Calculations on Te3As4 (R-3m, rhombohedral) with TASK (remark: doubtful) yield a density of states within about 0.4 eV of the Fermi energy of 0.159 states/eV per atom.
With MS1, we obtain for YRu2 (P6_3/mmc, hexagonal) a density of states within about 0.4 eV of the Fermi energy of 1.019 states/eV per atom.
Calculations on a W substitutional on Au in β-Ti3Au (25% W) with optPBE-vdW yield a density of states within about 0.4 eV of the Fermi energy of 1.365 states/eV per atom.
Calculations on F substituting for N (site 6 of 6) in Hf4Zr3CN6 (Cm) (1 in 18) with r2SCAN meta-GGA yield a density of states within about 0.4 eV of the Fermi energy of 0.298 states/eV per atom.
Calculations on an In substitutional on Ir (site 3 of 3) in WIr2Co (Amm2, orthorhombic) (1 in 16) with BEEF-vdW yield a density of states within about 0.4 eV of the Fermi energy of 0.665 states/eV per atom, a spin polarization P close to the Fermi level of 2.52 % and a highest spin magnetic moment among all atomic sites of 1.009 μ_B.
Calculations on a neutral vacant Hf site (next to 5 Hf, 1 Nb and 8 Zn) in Hf4NbZn5 (P4/mmm, tetragonal) (40-atom cell) with mBEEF yield a density of states within about 0.4 eV of the Fermi energy of 0.593 states/eV per atom.
With DFT (PBEsol), we obtain for a Bi substitutional on Sn (site 4 of 4) in Au5Cu3Sn8 (P-3m1, trigonal) (1 in 24) a density of states within about 0.4 eV of the Fermi energy of 0.353 states/eV per atom.
Calculations on a Pt substitutional on Mo in TiMoSi (Pnma, orthorhombic) (1 in 8) with HSE06 hybrid DFT yield a density of states within about 0.4 eV of the Fermi energy of 0.404 states/eV per atom.